DFT results

PBEsol on rescaled r2SCAN geometries gives a free-standing (110) slab, 1.14 nm thick, of Cu [Fm$\bar{3}$m] (9 atomic planes, ordered array of 5.5 Cl adatoms per nm² on the upper surface, at 300 K, current flow in the [001] direction) (remark: not checked against measurements) a ballistic electrical conductance per unit width with a rigid -0.2 eV shift of the Fermi level of 10.8 G₀/nm, a ballistic electrical conductance per unit width with a rigid -0.1 eV shift of the Fermi level of 11.0 G₀/nm, a ballistic electrical conductance per unit width with a rigid +0.1 eV shift of the Fermi level of 11.8 G₀/nm and a ballistic electrical conductance per unit width with a rigid +0.2 eV shift of the Fermi level of 11.6 G₀/nm.